Computed values

Calculations on an As atom (bonded to 3 N, and to Cu of the surface) of intact adsorbed As(NMe2)3 on uncovered (111) face of copper (adsorbed at a surface density of 1.14 × 10¹⁴ per cm²) with PBEsol ΔSCF on r2SCAN+rVV10 geometries (remark: its lab check passed, but had no case like this; its calibration, in a metal, may not carry over) yield a core-level As 3d5/2 binding energy (from the Fermi level, calibrated to one measured line) of 43.03 eV.